First-principles data

| Compound | Case | Method | Remark | Change in apparent activation energy relative to the clean surface, both measured from the gas phase [eV] |
|---|---|---|---|---|
| CH3OH* to CH3* + OH* conversion on a chd-precovered Ru(0001) surface (1.9 chd per nm²) | 1.59 nm² cell, chd: 1,3-cyclohexadiene | optB88-vdW//rev-vdW-DF2 | the same calculation in rev-vdW-DF2 missed its lab check on clean surfaces' barriers; a structure isn't fully relaxed; the clean surface's cell may differ in width | -0.16 |
| reaction Ir(C2H4)2(Cp)* → Ir(C2H4)(Cp)* + C2H4* on Ir(111) precovered with 1.9 (Cp) per nm² | in-plane cell area 1.61 nm² | r2SCAN+rVV10//rev-vdW-DF2 | the same calculation in rev-vdW-DF2 missed its lab check on clean surfaces' barriers; the layer has a lower arrangement that the search missed; the barrier may be too high, as the path starts above the reactants' lowest state; it binds differently on the clean surface; the clean surface's value is doubtful | 0.27 |
| reaction Mo((CH3)3CN)2(N(CH3)2)2* + O* → Mo((CH3)3CN)2(CH3NCH2)(N(CH3)2)* + OH* on Mo(321) precovered with 7.8 O per nm² | in-plane cell area 1.67 nm² | RPBE//rev-vdW-DF2 | the layer rearranges into a higher form than its reference, and a lower one may exist; the clean surface's cell may differ in width; the clean surface's value is doubtful | 3.15 |
| reaction HCOOH* → HCO* + OH* on Rh(211) precovered with 1.7 (Cp) per nm² | in-plane cell area 1.78 nm² | optB88-vdW//rev-vdW-DF2 | the same calculation in rev-vdW-DF2 missed its lab check on clean surfaces' barriers; the search may have missed a lower arrangement of the layer; the clean surface's cell may differ in width | -0.03 |